At the r2SCAN level, Zn on Al's site near the interface of amorphous Al2O3 on amorphous InGaZnO4 (1.6 Å into the amorphous Al2O3 from interface 1, at a site bonded to 4 O) (remark: one site in one model; shallow levels aren't counted) shows a stable charge across the gap of amorphous InGaZnO4 of -1 e.
At the r2SCAN level, O vacancy near the amorphous HfO2/amorphous InGaZnO4 interface (0.0 Å deep in the a-HfO2 layer measured from interface 1, bonded to 2 Hf, 1 In and 1 Zn) (remark: one site in one model; shallow levels aren't counted; includes a wider rearrangement of the stack; a lower structure may be missing) shows a stable charge across the gap of amorphous InGaZnO4 of 2 e.
At the HISS level, oxygen vacancy with incorporated fluorine near the interface between amorphous SiO2 and the amorphous InGaZnO4 beneath it (1.2 Å into the a-InGaZnO4 from interface 2) (remark: one site in one model; shallow levels aren't counted) shows a stable charge across the gap of amorphous InGaZnO4 of 1 e.